Simulation summary

Crystal; Method; Result
P42/mnm TiO2(101)/Ima2 Ca2Al2O5(010) stack; r²SCAN+rVV10; "work of separation W_sep 2.05 J m⁻²; shortest film–substrate distance 1.73 Å; interface dipole -0.360 eV"
P63/mmc Mg(0001)/P63/mmc Tm(0001) stack; r²SCAN+rVV10; "work of separation W_sep 1.94 J m⁻²; shortest film–substrate distance 3.10 Å; work function of Mg minus that of Tm 0.460 eV"